Calculated properties

crystal  space group  case  functional  result
Cd3Zn3S2Te4  P3m1  +1.12% shear strain between [1-100] and [0001]  PET-OMAD-S (machine-learned potential)  frequency of the lowest Γ-point optical mode (negative values denote imaginary frequencies) 21.33 1/cm
YSeF (yttrium fluoroselenide)  P6̄m2  -  PET-MAD-S 1.6 (machine-learned potential)  frequency of the lowest Γ-point optical mode (negative values denote imaginary frequencies) 135.1 1/cm; directionally averaged lattice thermal conductivity κ_L at room temperature 7.501 W/(m K); phonon thermal conductivity κ_ph in the plane normal to c at room temperature 7.282 W/(m K); phonon thermal conductivity along the c-axis at room temperature 7.940 W/(m K); directionally averaged lattice thermal conductivity at room temperature without isotope scattering 7.715 W/(m K)